First-principles data

Within r²SCAN+rVV10 on rescaled PBEsol geometries, a large two-dimensional adatom island on the (111) face of cubic Cu (copper) (Fm-3m) (unreconstructed, Wulff construction at 0 K from the close-packed A (square microfacet) and B (triangular microfacet) steps and the open step along [11-2]) (remark: this method missed its lab check) is found to have a relative contribution of open step edges parallel to [11-2] to the island's boundary length of 5 %.